Calculated properties

first transition state in the aqueous cleavage of the Ti-O bond of TiF3-OSi(OH)3 (a cluster model of a silicate of Ti) by H3PO4, 3 further explicit waters, etchant at 1 mol/L, a path on which the metal first binds the new group; at this point: Ti-O forms by B3LYP-D4/C-PCM → internuclear distance of the scissile Ti–O bond to the leaving group 1.793 Å, abs(ν$_{imag}$) 53 cm⁻¹, length of the forming Ti–O bond 3.296 Å, bond angle between the attacking and departing groups 71 °